Simulation summary

[r2SCAN meta-GGA] TiIrZn (Cmcm): mean atomic volume = 15.1 A^3/atom
[r2SCAN meta-GGA] YNpO4(OH)2 (P-1, triclinic): mean atomic volume = 12.4 A^3/atom
[r2SCAN meta-GGA] Sr2MgIr2Ga (Ibam): mean atomic volume = 23.0 A^3/atom
[r²SCAN+rVV10] C15H19N (P-1): mean atomic volume = 8.2 A^3/atom
[r²SCAN+U] Na4CrO4 (P-1, triclinic): mean atomic volume = 13.5 A^3/atom
[r2SCAN meta-GGA] La8Ge5Te (I-4): mean atomic volume = 30.0 A^3/atom
[r2SCAN meta-GGA] Ce4PuS10 (I4/m): mean atomic volume = 23.3 A^3/atom
[r2SCAN meta-GGA] Sr2Au7Ga2 (C2/m, monoclinic): mean atomic volume = 21.9 A^3/atom
[r²SCAN+rVV10] BaAl2Br8 (P2/c, monoclinic): mean atomic volume = 34.8 A^3/atom
[r²SCAN+rVV10] K2GeOS2 (C2/m): mean atomic volume = 24.7 A^3/atom
[r²SCAN+rVV10] K4US5 (I4): mean atomic volume = 28.3 A^3/atom
[r2SCAN meta-GGA] AuAsTeO6 (P-31c, trigonal): mean atomic volume = 13.1 A^3/atom
[r²SCAN+rVV10] Cs6TiS4 (P63mc): mean atomic volume = 37.9 A^3/atom
[r2SCAN meta-GGA] K2Pd2NpS4 (C2/m, monoclinic): mean atomic volume = 23.5 A^3/atom
[r2SCAN meta-GGA] ZnB2S4O16 (P2_1/c, monoclinic): mean atomic volume = 11.8 A^3/atom
[r²SCAN+rVV10] Fr4CrS4 (P4_2/nmc, tetragonal): mean atomic volume = 37.2 A^3/atom